We ran r2SCAN on diffusion of the pair of substitutional Al and a vacancy on Si sites along the Σ5 (310)[001] symmetric tilt grain boundary in fluorite CoSi2 (remark: not checked against measurements) and found that its segregation energy referenced to the identical defect in bulk CoSi₂ (negative values favor segregation) is -2.05 eV.